DFT results

Formula	System	Theory	Remark	Segregation energy from a substitutional site in bulk Mo (negative if bound) (most stable site) [eV]
Sc at a Σ = 11 (332)[1-10] symmetric tilt GB in body-centred cubic Mo	0.93 nm² per solute atom	DFT-PBEsol	the same calculation in r2SCAN missed its lab check	-0.48
interfacial In in Mo(110)/bcc Ta(110) matched in a coincidence cell	0.63 nm² of interface per solute atom, supercell with 9:8 surface cells, rotation angle 19.5°, in-plane strains in Ta of 1.1% and 1.1%	RPBE	not checked against measurements; an idealized interface, with no sites tried inside the Ta; an atom of the conductor has entered the other material	0.02